At the a search for hops corrected in HSE06 (with a learned potential, which alone relaxed some or all structures) level, tetragonal BaMoO4 (ion: H, by: interstitial, directions: 3) shows an energy barrier for interstitial hydrogen migration in three dimensions with the HSE06 hybrid functional of 0.45 eV.

At the HSE06 (on a learned potential's structures, which DFT didn't relax again where its forces were small, with any size correction from that potential's own relaxations, and in HSE06's lattice) level, O4ScV (space group Cmcm, No. 63) (ion: H, by: interstitial, directions: 3) shows an energy barrier for interstitial hydrogen migration in three dimensions with the HSE06 hybrid functional of 1.25 eV.

At the HSE06 (on a learned potential's structures, which DFT didn't relax again where its forces were small, with any size correction from that potential's own relaxations, and in HSE06's lattice) level, BaFFeO2 (space group P3121, No. 152) (ion: H, by: interstitial, directions: 3) shows an energy barrier for interstitial hydrogen migration in three dimensions with the HSE06 hybrid functional of 0.51 eV.

According to HSE06 (on a learned potential's structures, which DFT didn't relax again where its forces were small, with any size correction from that potential's own relaxations, and in HSE06's lattice), R-Nb2O5 has an energy barrier for interstitial hydrogen migration in three dimensions with the HSE06 hybrid functional of 0.78 eV.